Simulation summary

r2SCAN meta-GGA predicts that Co2O(PO4) in P4122 has a bulk modulus of 175 GPa.

r2SCAN+U+rVV10 predicts that ferric arsenate in #20 has a magnetic moment of 0.00 μB/atom.

r2SCANh predicts that NaLiS in P4/nmm has a magnetic moment of 0.00 μB/atom.

r2SCAN+U predicts that Na2FeIrO6 in #14 has a shear modulus of 73 GPa and a Young's modulus of 185 GPa.

G₀W₀@HSE06 with spin-orbit coupling predicts that As in Cmce has an inversion energy by G0W0 (negative if inverted) of 0.47 eV, a margin of the class by G0W0 of 0.47 eV and a lasting inversion energy by G0W0 of 0.47 eV.

r2SCAN+rVV10 gives SrHo2Te4 in #10 a bulk modulus of 36 GPa.

r2SCAN+rVV10 gives GaSi2Sb in #6 a formation energy of -0.06 eV/atom.

r2SCAN+rVV10 gives AgAt in Fm-3m a formation energy of -0.12 eV/atom.